Simulation summary

Fe2CoPtNi4 in Pmmm / PW91 / magnetic moment 1.28 μB per atom
trigonal Ni4PtCo5 in P3m1 / r2SCAN+rVV10 / magnetic moment 1.25 μB per atom
HfVO4 in P-4m2, on the lattice of HfSnO4 / RPBE / magnetic moment 0.17 μB per atom
RbVF3 in Pm-3m / RPBE / magnetic moment 0.00 μB per atom
monoclinic CoLi2GeO4 in P2/m / PBEsol / magnetic moment 0.38 μB per atom
WReSe3Te in P3m1 / rev-vdW-DF2 / magnetic moment 0.05 μB per atom
Li6MnB4O10 in P-1 / r2SCAN / magnetic moment 0.24 μB per atom
Sr2TiRuO6 in P4/mbm / WC / magnetic moment 0.14 μB per atom
rhombohedral NiCoC2O6 in R-3 / PBEsol / magnetic moment 0.10 μB per atom
chromium ditelluride, 2D form, +1.6% uniaxial strain along the shortest lattice vector / r2SCAN / magnetic moment 0.83 μB per atom
hexagonal TaVSe4 in P-6m2, -3% (0001) biaxial strain / PBE+D3(BJ) / magnetic moment 0.16 μB per atom
trigonal Mn2AsBr in P3m1, under 4 GPa / HSE06 / magnetic moment 0.00 μB per atom